First-principles data

crystal	space group	case	functional	remark	electron work function [eV]
(100) HoAu2 surface	I4/mmm, No. 139	3.7-Å-thick slab	PBEsol+SOC	-	4.1
(110) LiCu2Si surface	Fm-3m, No. 225	8.0-Å-thick slab	DFT (PBEsol)	-	4.1
(11-20) Ge9C surface	R3m, No. 160	5.8-Å-thick slab	DFT (PBEsol)	-	4.4
(010) Zr2Ru3PdSi3 surface	Amm2, No. 38	10.9-Å-thick slab	DFT (r2SCAN)	-	3.7
(100) YIr2GaSi surface	P4/nmm, No. 129	4.1-Å-thick slab	hybrid DFT (HSE06)	doubtful	4.2
MgPt2Si2	C2/m	(010) surface, 6.8 Å film	DFT (r2SCAN)	-	4.6
MoCr	Fd-3m	(111) surface, 13.8 Å film	mTASK	-	3.8
(100) Ca3Zn surface	Pnma, No. 62	7.9-Å-thick slab	DFT (PBEsol)	-	2.5
CaRh2Ge2	P4/nmm	(100) surface, 8.4 Å film	hybrid DFT (HSE06)	-	4.1
(100) Fe2PdNi surface	I4/mmm, No. 139	3.6-Å-thick slab	DFT (PBEsol)	-	4.6
(11-20) AuInBi surface	P3m1, No. 156	9.4-Å-thick slab	BEEF-vdW	-	4.4
ordered Hf0.5Zr0.5SnS4	-	thin film exposing the (100) face, around 12 angstroms thick, outermost sulfur swapped out for tellurium	DFT (PBEsol)	-	5.2